With r2SCAN+rVV10, we obtain for a random alloy of Bi1.278In0.722Se3 [R-3m] a mean nearest neighbour distances (Bi–Se) of 2.96 Å and a mean nearest neighbour distances (In–Se) of 2.82 Å.
Calculations on F_O in clinopyroxene CaMgGe2O6 (8f site at (0.14, 0.26, 0.66), most favorable growth conditions for the defect) with r2SCAN with HSE06 band edges yield a formation energy with Fermi level at valence band top (charge +1) of -2.31 eV, a formation energy with Fermi level at valence band top (charge 0) of 1.96 eV and a formation energy with Fermi level at valence band top (charge -1) of 5.83 eV.